Calculations on N_{i} in cubic nickel monoaluminide (NiAl) (space group Pm-3m) (lowest-energy site, N coordinated by 2 Ni and 4 Al, relative to gas-phase N2) with DFT (r2SCAN) (remark: not checked against measurements) yield a solution energy (without zero-point energy) of 1.50 eV and a solution energy (with zero-point energy) of 1.53 eV.

Calculations on Y dissolved interstitially in low-k organosilicate glass (SiCOH) with two CH3 groups for every three Si (net charge +2, Fermi energy at midgap, cell average over ground-state sites) with DFT (r2SCAN) (remark: not checked against measurements; the glass is a bond-switching model) yield a solution energy (against bulk Y) of 0.87 eV and a solution energy (against a free Y atom) of -3.24 eV.

Calculations on C trapped at a vacancy of N in hexagonal tantalum(III) nitride (TaN) (space group P-6m2) (C adjacent to 6 Ta, counting the cost of creating the vacancy, diamond as C source, pure N as sink for the removed atom) with DFT (r2SCAN) (remark: not checked against measurements) yield a solution energy (without zero-point energy) of 1.49 eV.

With DFT (r2SCAN), we obtain for O_{i} in cubic hafnium(III) nitride (HfN) (space group Fm-3m) (lowest-energy site, O coordinated by 4 Hf and 4 N, relative to gas-phase O2) (remark: not checked against measurements) a solution energy (without zero-point energy) of -0.82 eV and a solution energy (with zero-point energy) of -0.74 eV.

Calculations on Sn dissolved interstitially in a-SiCN:H with 39% H (net charge +2, Fermi energy at midgap, cell average over ground-state sites) with PBEsol on r2SCAN geometries (remark: not checked against measurements; the glass is a bond-switching model; the glass settled further in some cells) yield a solution energy (against bulk Sn) of 3.16 eV and a solution energy (against a free Sn atom) of -0.41 eV.

Calculations on one CO2 molecule in SiOCN glass (H atomic fraction 11%, model stoichiometry Si40O40N18C10H14) (most favorable site in one cell, center to nearest glass atom 3.1 Å before insertion, shortest contact after insertion 2.70 Å for O–H) with r2SCAN+rVV10 (remark: not checked against measurements; the glass is a bond-switching model; for the intact gas, which may also react with the glass) yield a solution energy (from the free gas, negative if bound) of -0.61 eV and a zero-point correction to the solution energy of 0.02 eV.

Calculations on Co on C's site in Ti2AlC (space group P63/mmc) with optB86b-vdW on r2SCAN geometries (remark: not checked against measurements) yield a solution energy (against bulk Co and diamond) of 5.09 eV.

With rev-vdW-DF2 on r2SCAN+rVV10 geometries, we obtain for one Xe atom in SiO2 glass (most favorable site in one cell, center to nearest glass atom 3.63 Å before insertion, shortest contact after insertion 3.64 Å for Xe–O) (remark: not checked against measurements; a learned potential made the glass) a solution energy (from the free gas, negative if bound) of -0.38 eV.

Calculations on O_{i} in hexagonal titanium diboride (TiB2) (space group P6/mmm) (minimum-energy position, CN = 1 (O–B), via dissociation of H2O into dissolved O and free H2) with r2SCAN+rVV10 on rescaled r2SCAN geometries (remark: not checked against measurements) yield a solution energy (without zero-point energy) of 4.82 eV and a solution energy (with zero-point energy from r2SCAN) of 4.65 eV.

Calculations on normal-density amorphous SiO2 prepared by bond switching with a single Al interstitial (net charge +3, Fermi energy at midgap, cell average over ground-state sites) with r2SCAN+rVV10 on r2SCAN geometries (remark: not checked against measurements; the glass is a bond-switching model) yield a solution energy (against bulk Al) of 3.92 eV and a solution energy (against a free Al atom) of 0.18 eV.

With PBEsol on rescaled r2SCAN geometries, we obtain for O_{i} in cubic palladium (Pd) (space group Fm-3m) (most stable position, O coordination: 4 Pd, O source: O2(g)) (remark: the same calculation in r2SCAN missed its lab check on heats of solution; run without spin, though r2SCAN would give the crystal moments) a solution energy (without zero-point energy) of 0.83 eV and a solution energy (with zero-point energy from r2SCAN) of 0.87 eV.

Calculations on H trapped at a vacancy of P in hexagonal molybdenum monophosphide (MoP) (space group P-6m2) (H coordinated by 3 Mo and 1 P, vacancy formation energy included, H referenced to H2 gas and removed P to elemental P) with DFT (r2SCAN) (remark: not checked against measurements) yield a solution energy (without zero-point energy) of 2.90 eV and a solution energy (with zero-point energy) of 2.89 eV.

With DFT (r2SCAN), we obtain for Ni_{C} in hexagonal tungsten monocarbide (WC) (space group P-6m2) (chemical-potential range limited by precipitation of the pure elements or by vacancies forming spontaneously, without other compounds as competing phases) (remark: not checked against measurements) a solution energy (W-rich, Ni from bulk Ni) of 5.22 eV and a solution energy (C-rich, Ni from bulk Ni) of 5.68 eV.

With optB86b-vdW on r2SCAN geometries, we obtain for Na on Mo's site in MoSi2 (space group I4/mmm) (rich limits set by the pure elements or spontaneous vacancies, ignoring other compounds) (remark: not checked against measurements; may not be converged with the cell's size) a solution energy (Mo-rich, Na from bulk Na) of 4.50 eV and a solution energy (Si-rich, Na from bulk Na) of 3.12 eV.

With PBEsol on r2SCAN geometries, we obtain for Zn_{Si} in orthorhombic nickel monosilicide (NiSi) (space group Pnma) (chemical-potential range limited by precipitation of the pure elements or by vacancies forming spontaneously, without other compounds as competing phases) (remark: not checked against measurements) a solution energy (Ni-rich, Zn from bulk Zn) of -0.46 eV and a solution energy (Si-rich, Zn from bulk Zn) of 0.72 eV.

Calculations on B trapped at a vacancy of C in cubic tantalum(IV) carbide (TaC) (space group Fm-3m) (B uptake from B2H6 with H2 evolution, at a site bordered by 6 Ta, counting the cost of creating the vacancy by moving one C to its elemental phase) with RPBE on rescaled r2SCAN geometries (remark: not checked against measurements) yield a solution energy (without zero-point energy) of 0.08 eV and a solution energy (with zero-point energy from r2SCAN) of -0.22 eV.